Calculated properties

Crystal & Symmetry & System & Functional & Remark & Result \\
\hline
InFeF6 & P-1 & -0.5% uniaxial strain along [11-20] & PBEsol & - & total magnetic moment per atom 0.0 μ_B/atom \\
rhombohedral CdPSe$_{3}$ & R$\bar{3}$ & - & MACE-MPA-0+D3(BJ) (machine-learned potential) & - & volume 25 Å3/atom \\
tetragonal CaPdCuP$_{2}$ & I$\bar{4}$m2 & - & r2SCAN & - & ρ$_{ph}$(300 K) in the ab plane 19.23 micro-ohm cm; phonon-limited resistivity along the c axis at 300 K 13.47 micro-ohm cm; e-ph coupling constant 0.288; electron mean free path λ (300 K) 11.72 nm \\
BaAu2SiTe4 & I222 & - & SCAN & - & volume 33 Å3/atom \\
In2CuO4 & P4/ncc & on the lattice of Bi2CuO4 & SevenNet-0 (machine-learned potential) & without LO-TO splitting & highest-frequency Γ mode without LO–TO splitting 468 cm⁻¹ \\
BaCaBeSb2 & Cmc21 & - & r2SCAN+SOC & - & volume 30 Å3/atom \\
tetragonal RbNaS & P4/nmm & ε_[001] = +1%, uniaxial & LDA & - & E$_{strained}$ − E$_{unstrained}$ 0.205 meV/atom; uniaxial stress (tension positive) 0.250 GPa \\
tetragonal Ti$_{2}$CuGe & P4/mmm & biaxially strained by +0.5% in the (001) plane & PET-OMat-S (machine-learned potential) & without LO-TO splitting & highest-frequency Γ mode without LO–TO splitting 310 cm⁻¹ \\
orthorhombic Ti$_{5}$Te & Cmmm & pressure: 16 GPa & WC & - & density of states N(E) averaged over approximately E$_{F}$ ± 0.2 eV 1.292 states/eV per atom \\
orthorhombic PbSn$_{3}$SeS$_{3}$ & Amm2 & - & r2SCAN & - & formation energy per atom -0.5 eV/atom \\
Sn3MgO4 & Amm2 & +1.5% shear strain between [010] and [100] & HSE06 & - & theoretical direct band gap 2.949 eV \\
Cd2Zn3S2Te3 & R3m & - & MACE-MPA-0 (machine-learned potential) & - & lowest optical phonon frequency at Γ (imaginary shown as negative) 23.85 cm⁻¹ \\